Calculated properties

Calculations on Fe$_5$CoB$_2$ in I$\bar{4}$m2 with r²SCAN yield a density of 7.51 g/cm³, an energy above competing phases of 29 meV/atom, a cohesive energy of 5.26 eV/atom and a states at Fermi level of 0.30 per eV per atom.
Measurements on CsGe (cubic, P-43n) find a density of 4.28 g/cm³. Calculations on CsGe in C2/c with r2SCAN+rVV10 yield a density of 4.34 g/cm³, an energy above competing phases of 10 meV/atom and a cohesive energy of 2.75 eV/atom.
With r2SCAN+rVV10, we obtain for Ti$_2$Ni$_2$InSb in I$\bar{4}$2d a density of 7.33 g/cm³, an energy above competing phases of -48 meV/atom and a cohesive energy of 4.71 eV/atom.
Calculations on Sc$_3$MgC in Pm$\bar{3}$m with r²SCAN yield a density of 2.90 g/cm³, an energy above competing phases of -25 meV/atom and a states at Fermi level of 0.49 per eV per atom.
Calculations on MgSi$_8$C$_8$ in R$\bar{3}$m with r²SCAN yield a density of 3.18 g/cm³ and a cohesive energy of 6.13 eV/atom.
Calculations on CaV2W4S12 in P-31m with r2SCAN+rVV10 yield a density of 5.93 g/cm³, an energy above competing phases of 65 meV/atom and a cohesive energy of 5.45 eV/atom.
Experiment gives Si3N4 (hexagonal) a density of 3180 kg/m³ and a cohesive energy of 5.93 eV per atom (atomization energy from thermochemical data at 298 K). Calculations on silicon nitride in C2/m with r²SCAN yield a density of 2.95 g/cm³, an energy above competing phases of 82 meV/atom and a cohesive energy of 5.94 eV/atom.
As measured, CaC2 (tetragonal, I4/mmm) has a density of 2.22 g/cm³ (298 K). With r²SCAN, we obtain for CaC2 in Pa-3 a density of 2.15 g/cm³, an energy above competing phases of 156 meV/atom and a cohesive energy of 5.85 eV/atom.